When a Ga atom (bonded to 5 O; 3.09 Å from the defect) at interstitial H (charge -1; as a hydroxyl; nearest metals Ga at 2.3 Å, Ga at 2.5 Å, Ga at 2.6 Å, Ga at 2.7 Å and Ga at 2.9 Å) in amorphous indium-gallium oxide (1:5 In:Ga) is calculated with LAK on r2SCAN geometries (remark: such values missed their lab check; a learned potential made the glass; metals trap two of the electrons, and in HSE06 such forms are almost never as stable as charge +1; includes a lasting rearrangement of the glass), the quadrupole coupling C_Q of ⁷¹Ga is -18.8 MHz.